DFT results

| Crystal | System | Functional | Remark | Defect-induced band shift relative to the Fermi level in cation plane 7 [eV] | Defect-induced band shift relative to the Fermi level in cation plane 8 [eV] |
|---|---|---|---|---|---|
| a shorted capacitor of wurtzite AlN (0001) between IrAl(110) electrodes | 8 cation planes thick, CsCl-type IrAl strained to fit the film, abrupt single-domain model, polarized from bottom to top, with one N vacancy in the outermost layer at the top interface, one per 83 Å², neutral cell, planes counted from the interface that the polarization points away from | r²SCAN+rVV10 | not checked against measurements; the electrode is strained by up to 5.8% | -0.17 | -0.22 |
| a shorted capacitor of polar (Pca21) Hf0.5Zr0.5O2 (001) between Ti-ended TiC(111) electrodes | 8 cation planes thick, ordered alloy, rock-salt TiC strained to fit the film, abrupt single-domain model, polarization counted from cubic fluorite, polarized from bottom to top, with one O moved from the film's outermost layer into the electrode at the top interface, one per 79 Å², neutral cell, planes counted from the interface that the polarization points away from | r²SCAN+rVV10 | not checked against measurements; an electrode reconstructed; the defect may be spread over several sites; the film became distorted at an interface | 0.28 | 0.21 |
| Pd/o-Hf₀.₅Zr₀.₅O₂/Pd stack in short circuit ((001)-oriented Pca2_1 film, (110)-oriented metal) | 8 cation planes thick, ordered alloy, fcc Pd strained to fit the film, abrupt single-domain model, polarization counted from cubic fluorite, polarized from bottom to top, with one O moved from the film's outermost layer into the electrode at the bottom interface, one per 79 Å², neutral cell, planes counted from the interface that the polarization points away from | r²SCAN+rVV10 | not checked against measurements; an electrode reconstructed; the defect may be spread over several sites | -0.07 | -0.02 |
| ferroelectric Pca2_1 Hf₀.₅Zr₀.₅O₂(001) film sandwiched between Ti-terminated TiB₂(0001) electrodes under short-circuit conditions | 8 cation planes thick, ordered alloy, AlB2-type TiB2 strained to fit the film, abrupt single-domain model, polarization counted from cubic fluorite, polarized from bottom to top, with one O moved from the film's outermost layer into the electrode at the top interface, one per 79 Å², neutral cell, planes counted from the interface that the polarization points away from | r²SCAN+rVV10 | not checked against measurements | 0.41 | 0.17 |